At the HSE06 level, an interface-adjacent H interstitial in the Si3N4/GaN(1-100) heterostructure (0.0 Å into the GaN from interface 2, bonded to 1 N at charge +1, bonded to 1 Si at charge -1) (remark: one site in one model; its depth differs with its charge) shows a net magnetic moment (spin only) in charge state +1 of 0.00 μB, a nearest-neighbour distance of the H atom (H–N), q = +1 of 1.014 Å and an intrinsic atomic orbital (IAO) partial charge of H in charge state +1 of 0.29 e.